Computed values

With DFT (r2SCAN), we obtain for FePd2Pt5 [I4/mmm, no. 139] an EFG Vzz (Pd) of 0.11 ×10²¹ V/m², a magnitude of CQ(Pd) of 1.79 MHz and a highest ν_NQR(Pd) of 0.537 MHz.
With r²SCAN + SOC, we obtain for FeCuZn4 [Cmmm, no. 65] an orbital moment of Fe for a-axis magnetisation of 0.055 μB and an iron orbital moment m_orb for S ∥ c of 0.052 μB.
Calculations on ordered Mg0.5Hg0.5Se [Cm, no. 8] with r²SCAN+rVV10 yield an rms displacement u_rms of Mg along [100] at T = 298 K of 0.134 Å, a √⟨u_b²⟩ of Mg at 298 K of 0.120 Å, a root-mean-square displacement of magnesium along the c axis at 298 K of 0.136 Å, an rms displacement u_rms of Hg along [100] at T = 298 K of 0.151 Å, a √⟨u_b²⟩ of Hg at 298 K of 0.185 Å and a root-mean-square displacement of mercury along the c axis at 298 K of 0.158 Å.
With DFT (r2SCAN), we obtain for LiPuNS [R-3m, no. 166] a number of 6d electrons per plutonium atom in filled states of 1.7, an occupied Pu 6d band center relative to the valence band maximum of -3.19 eV, a number of 5f electrons per plutonium atom in filled states of 4.9, an occupied Pu 5f band center relative to the valence band maximum of -1.35 eV, a number of 2p electrons per nitrogen atom in filled states of 3.7 and an occupied N 2p band center relative to the valence band maximum of -2.72 eV.
Calculations on V2Se9 [C2/c] with DFT (r2SCAN) yield a mean spins by Hirshfeld partitioning (V) of 1.06 μB.
Calculations on Zn2OsCl8 [P-1, no. 2] with r²SCAN+rVV10 yield a hole DOS mass mdh of 5.8 m_e, a 300 K effective density of valence-band states NV of 3.5e+20 per cm³ and an energy separation to the next valence band of the same spin of 0.33 eV.
Calculations on VMoAl [Cmcm, no. 63] with DFT (r2SCAN) yield an energy above the convex hull of 56 meV/atom.
With DFT (r2SCAN), we obtain for Ce2AuSi3 [P-6m2, no. 187] an EFG Vzz (Au) of 32.2 ×10²¹ V/m², an EFG asymmetry (Au) of 0.00, a magnitude of CQ(Au) of 426 MHz and a highest ν_NQR(Au) of 213 MHz.
Calculations on Ir-193 Mossbauer data on ScIr2Zn [P4/mmm, no. 123] with DFT (r2SCAN) yield a ΔEQ(Ir) of -0.51 mm/s, an EFG Vzz (Ir) of -3.32 ×10²¹ V/m² and an EFG asymmetry (Ir) of 0.00.
With hybrid DFT (HSE06), we obtain for a hydrogen interstitial in zinc tin antimonide [I-42d, no. 122] a (−/+) thermodynamic transition level above the valence band edge of 0.45 eV and a (−/+) thermodynamic transition level below the conduction band edge of 0.12 eV.
With r²SCAN+rVV10, we obtain for SrCaSb2As2 [Pm, no. 6] a visible light transmittance of a 10 nm film of 36 %.
With DFT (r2SCAN), we obtain for Ta3NbC4 [Cmmm] a spectral extent of optical hyperbolicity of 0.00 eV.
With r²SCAN with HSE06 band edges, we obtain for a substitutional carbon impurity at the yttrium site in cubic yttria [Ia-3, no. 206] (24d (0.28, 0, 0.25), at the defect's most favourable chemical potentials) a defect formation energy with EF halfway between the VBM and CBM of 3.43 eV.
Calculations on Y3Np2O10 [C2/m] with hybrid DFT (HSE06) yield a calculated energy gap of 1.50 eV.
Calculations on C26H30Co2N16O6 [P-1, no. 2] with r²SCAN+rVV10 yield a ⟨q_Bader⟩(Co) of 1.39 e, a ⟨q_Bader⟩(C) of 0.39 e, a ⟨q_Bader⟩(O) of -1.25 e, a ⟨q_Bader⟩(N) of -0.51 e and a ⟨q_Bader⟩(H) of 0.09 e.
With r²SCAN + SOC, we obtain for Ni6GaSn [P4/mmm] a magnetocrystalline anisotropy energy per unit volume of -0.20 MJ/m³ and a MCA energy of -0.024 meV per magnetic atom.